Computed values

Task: estimate the DFT-HSE06 result for ordered MgMnSi0.75Ge0.25 (space group I4mm, No. 107) (+1.5% uniaxial deformation along [110]) (remark: not the ground state).
Answer: density of states within about 0.4 eV of the Fermi level 0.283 states/eV per atom, spin polarisation near the Fermi level -17.21 % and largest spin moment on one atom 4.174 μB

Q: What does DFT-PBEsol give for AgLi3Pd4Zr4 (space group Imm2, No. 44)?
A: The density of states within about 0.4 eV of the Fermi level is 0.627 states/eV per atom and the highest zone-centre vibration of the computed cell is 472.6 cm⁻¹.

Q: What does rev-vdW-DF2 give for Nb3S8Zr (space group P-3m1, No. 164)?
A: The density of states within about 0.4 eV of the Fermi level is 0.522 states/eV per atom.

Task: estimate the DFT (LDA) result for AgCoHf4 (space group P4/mmm, No. 123).
Answer: density of states within about 0.4 eV of the Fermi level 0.774 states/eV per atom, spin polarisation near the Fermi level -2.66 % and largest spin moment on one atom 0.211 μB

Task: estimate the AM05 result for Hf2Ir6Pt3Zr (space group C2/m, No. 12) ((001) in-plane biaxial strain of +1.5%).
Answer: density of states within about 0.4 eV of the Fermi level 0.536 states/eV per atom, energy relative to the unstrained cell 12.88 meV/atom and mean in-plane stress, positive in tension 8.928 GPa

Q: What does vdW-DF-cx give for GeNiRuSiSr (space group C2221, No. 20)?
A: The density of states within about 0.4 eV of the Fermi level is 0.448 states/eV per atom.

Task: estimate the DFT-HSE06 result for ordered Ta0.5Nb0.5Pt2Al3 (space group I4/mmm, No. 139).
Answer: density of states within about 0.4 eV of the Fermi level 0.275 states/eV per atom

Task: estimate the DFT-r2SCAN result for AlIn2Ti2Zr (space group I4/mmm, No. 139).
Answer: density of states within about 0.4 eV of the Fermi level 0.728 states/eV per atom

Q: What does DFT-r2SCAN give for CuNbZn2 (space group Cmmm, No. 65)?
A: The density of states within about 0.4 eV of the Fermi level is 0.388 states/eV per atom.

Task: estimate the DFT-r2SCAN result for AuPt (space group R-3m, No. 166).
Answer: density of states within about 0.4 eV of the Fermi level 0.619 states/eV per atom

Q: What does optPBE-vdW give for HfSbZr (space group C2/c, No. 15)?
A: The density of states within about 0.4 eV of the Fermi level is 0.700 states/eV per atom and the energy of mixing from Zr2Sb and Hf2Sb in the I4/mmm structure is -0.602 meV/atom.

Q: What does rev-vdW-DF2 give for ordered Ba2Al0.5Ga0.5Te4 (space group Pm, No. 6)?
A: The density of states within about 0.4 eV of the Fermi level is 0.110 states/eV per atom.

Q: What does DFT-r2SCAN give for Au2CuZn2Zr (space group C2/m, No. 12)?
A: The density of states within about 0.4 eV of the Fermi level is 0.499 states/eV per atom.

Task: estimate the DFT (LDA) result for BLaPdRh2 (space group P4/mmm, No. 123).
Answer: density of states within about 0.4 eV of the Fermi level 0.231 states/eV per atom

Q: What does SG4 give for ordered Ta0.5Nb0.5PtZn4 (space group C2/m, No. 12)?
A: The density of states within about 0.4 eV of the Fermi level is 0.567 states/eV per atom.

Task: estimate the DFT-HSE06 result for HfZr3Ta2Nb2Ge4 (space group C2).
Answer: density of states within about 0.4 eV of the Fermi level 0.390 states/eV per atom and energy of mixing from Zr2TaNbGe2 and Hf2TaNbGe2 in the Immm structure 0.202 meV/atom